With transition-state theory on ωB97M-V//r2SCAN+rVV10, we obtain for the reaction N-H* + RuCp2 → N-Ru(C5H5)* + CpH (RuCp2 = bis(cyclopentadienyl)ruthenium) on (101) surface of α-cristobalite SiO2 at a coverage of 4.9 NH2 nm⁻² (1.63 nm² supercell, gas pressure 10 Pa) (remark: r2SCAN+rVV10 missed its lab check on sticking probabilities; a higher saddle may lie on the way; the slab has a lower form; the surface is metastable, as it has a lower form) an Arrhenius activation energy of the reaction from the adsorbed state at 250 °C of 2.85 eV, a log10 of the forward rate constant from the adsorbed state (s⁻¹) at 250 °C of -15.3, a log10 of the reverse rate constant in s⁻¹ at 250 °C of 6.6 and a log10 of the probability of reaction per gas-surface collision at 250 °C of -24.6.
Calculations on the reaction HfCl4 → HfCl3* + Cl* at a full inhibitor layer of 3-hexyne (bound by hexyne + H* → C6H11*; 2.8 per nm²), less one molecule per cell, on wurtzite-structure (B4) CoO(0001) with 5.7 bridging OH per nm², standing in for the native oxide of cobalt (1.40 nm² supercell, gas pressure 10 Pa) with transition-state theory on optB88-vdW//r2SCAN+rVV10 (remark: not checked against measurements; this method nearly closes the oxide's gap; with estimated vibrations) yield a log10 of the forward rate constant from the adsorbed state (s⁻¹) at 250 °C of 10.7.
With transition-state theory on r2SCAN+rVV10, we obtain for the reaction SiH2(NEt2)2 → C8H21N2Si* + H* (by C-H scission; SiH2(NEt2)2 = bis(diethylamino)silane) at a full inhibitor layer of butanethiol (bound by BuSH → C4H9S* + ½ H2; 5.7 per nm²), less one molecule per cell, on clean Ru(0001) surface (1.57 nm² supercell, gas pressure 10 Pa) (remark: not checked against measurements; an unconfirmed saddle; assumes that the H is carried off; with estimated vibrations) a log10(net TOF / s⁻¹) at 150 °C, without competing reactions of -9.3, a log10(net TOF / s⁻¹) at 250 °C, without competing reactions of -8.2 and a log10(net TOF / s⁻¹) at 350 °C, without competing reactions of -7.4.
Calculations on the reaction O-H* + Mo(PhEt)2 → O-Mo(PhEt)(PhEt·H)* (Mo(PhEt)2 = bis(ethylbenzene)molybdenum) on amorphous MoO3 with 4.1 OH per nm² (a model of molybdenum's native oxide) (1.46 nm² cell, gas at 10 Pa) with transition-state theory on optB88-vdW//r2SCAN+rVV10 (remark: r2SCAN+rVV10 missed its lab check on sticking probabilities; a higher saddle may lie on the way; a lower path may exist; one patch of a glass that a learned potential made; other bonds change too; the product can fall back, so it assumes a further step that takes 1 s; with estimated vibrations) yield a log10(net TOF / s⁻¹) at 150 °C, without competing reactions of -13.2, a log10(net TOF / s⁻¹) at 250 °C, without competing reactions of -10.7, a log10(net TOF / s⁻¹) at 350 °C, without competing reactions of -9.1 and a log10(net TOF / s⁻¹) at 450 °C, without competing reactions of -7.9.